NbMnNiGa [F-43m] by r2SCAN-L → calculated E_g 0.0 eV
InNiSc₂ [P4/mmm], neutral Cᵢ, pure-element reservoirs, 32-atom supercell by HSE06 (remark: doubtful: it includes the strain energy of another functional's geometry) → formation energy -0.9 eV
Tl5F3Br2 [C2/m] by r2SCAN → minimum optical phonon frequency ω_min at the Γ point (imaginary modes negative) 16.59 1/cm
WTa₃C₃ [R3m] by PBEsol → enthalpy of formation -0.4 eV/atom
Nb₅S₄ [I4/m] by PBEsol → atomic volume 17 Å3/atom
FeRhPd [P4/nmm], (110) surface, 3.8 Å film by PBEsol → workfunction 4.9 eV
AuLaSTe [Pbcm] by PBEsol → calculated largest energy gap near the Fermi level 0.471 eV, calculated ε(lowest unoccupied) − ε(highest occupied) 0.471 eV
Au2Bi3 [P63/mmc], (0001) surface, 6.7 Å film by r2SCAN → workfunction 4.5 eV
Al₄PdPt₃Ca₂ [P4̄m2], Ir_Pt (4-fold site), site fraction 1/12 by HSE06 → DOS within ~0.4 eV of E_F 0.397 states/eV per atom
Al₄Ni₄CoTi(010) slab [Cm], 4.1 Å thin film by HSE06 → calculated E_g 0.0 eV
Co₄TaSc₃ [P4/mmm], neutral Ta_Co (8-fold site), simulation box of 32 atoms by r2SCAN → avg. 1NN radial relaxation around the defect (+ outward, − inward) 0.092 Å, largest host-atom relaxation distance 0.108 Å
Ta3Nb2C2N3 [P3m1], Hf substituting for Ta (site 1 of 3), 1 in 12 by PET-OMat-S (machine-learned potential) → substitution energy 0.2 eV
YHBrI, neutral V_Y in a sheet, simulation box of 36 atoms by r2SCAN (remark: doubtful) → ionisation energy 6.1 eV
AlLa₃O [Pm3̄m] by HSE06 → DOS within ~0.4 eV of E_F 0.495 states/eV per atom
Al₃Nb₂Hf₄C₃ [C2/c], neutral Hᵢ, simulation box of 24 atoms by HISS → DOS within ~0.4 eV of E_F 0.232 states/eV per atom
InSb-IV [Cmcm], Se_Sb (6-fold site), site fraction 1/12 by PBEsol → a 6.017 Å, lattice constant b 6.134 Å, c lattice constant 17.65 Å, average bond length at the dopant site (6 nearest neighbors) 2.980 Å, volume change per atom -0.323 %
RhLaSi₂(001) slab [Cmcm], 4.2 Å thin film by PBEsol → workfunction 3.9 eV
In₃Ni(100) slab [P4₂/mnm], 16.9 Å thin film by HSE06 → calculated E_g 0.0 eV
Ti₂La₂O₇(110) slab [C2/m], 5.8 Å thin film by HSE06 → calculated minimum vertical band gap 5.077 eV; vs measured: bulk Ti2La2O7 (monoclinic perovskite, P21): band gap = 3.8 eV
CuPd₂Ta [P4/mmm] by r2SCAN → a 2.844 Å, c lattice constant 7.263 Å, crystal density 12.93 g/cm³, avg. NN distance r_NN 2.672 Å, shortest interatomic contact 2.633 Å
Sn₂Si₄C₃Ge₃ [P1], neutral V_C (next to 3 Si), pure-element reservoirs, 24-atom supercell by PET-OMat-S (machine-learned potential) → formation energy -1.1 eV
Sn₂Rh₂Sr [P4/nmm] by r2SCAN+SOC → DOS within ~0.2 eV of E_F 0.517 states/eV per atom
Cr₃Mo₄ [Cmmm], Pb_Mo (14-fold site), site fraction 1/16 by OFR2 → DOS within ~0.4 eV of E_F 0.938 states/eV per atom
Al₃Ga₃N₅P [Cm], neutral V_Al (next to 4 N), pure-element reservoirs, 36-atom supercell by PBEsol → formation energy 6.9 eV
ordered InP₀.₅As₀.₂₅Sb₀.₂₅ [Amm2] by SevenNet-l3i5 (machine-learned potential) → bulk modulus 46 GPa
Al₅PdY [P4/mmm], Ag_Pd, site fraction 1/4 by PET-OMAD-S (machine-learned potential) → substitution energy 2.2 eV
Ag2Cu5Al5 [P3m1] by PET-OMat-S (machine-learned potential) → bulk modulus 102 GPa
ZnTi₃N [Cmcm], C_N, site fraction 1/6 by r2SCAN+rVV10 → substitution energy 2.2 eV
AuV₄AsN₂(112̄0) slab [P6̄m2], 7.5 Å thin film by r2SCAN+SOC → DOS within ~0.2 eV of E_F 0.695 states/eV per atom
Cu₂Sb₃ [R3̄c] by PBEsol → calculated E_g 0.0 eV
Am [I4/mmm], neutral Cᵢ, simulation box of 32 atoms by LDA → DOS within ~0.4 eV of E_F 2.207 states/eV per atom, degree of spin polarisation around E_F 0.03 %, net spin magnetisation per cell 0.405 μ_B, largest local spin magnetic moment μ_spin 6.062 μ_B
Pt₃SnSSe₇ [P3m1], neutral Oᵢ, pure-element reservoirs, 48-atom supercell by rVV10 → formation energy -0.6 eV